First-principles data

crystal; space group; case; theory; result
PSc₅Se₄; I4/m; (100) surface plane, t_film = 12.8 Å; r2SCAN meta-GGA; surface energy per unit area 0.95 J m⁻²
S₃Sr; P-42₁m; (100) surface plane, t_film = 10.0 Å; DFT-LDA; ionization potential (IP) 5.29 eV